Simulation summary

orthorhombic ZrTi3Si4 [Pmm2], at 5 GPa by GGA-PBE => length of lattice vector a 3.669 angstrom, length of lattice vector b 7.623 angstrom, unit-cell edge length c 4.269 angstrom, ρ_calc 4.828 g/cm3, mean nearest-neighbour distance 2.622 angstrom, minimum first-shell coordination distance d_min of Si 2.589 angstrom
orthorhombic La3Ti2N3O4 [Immm] by GGA-PBE => E_form -2.5 eV atom⁻¹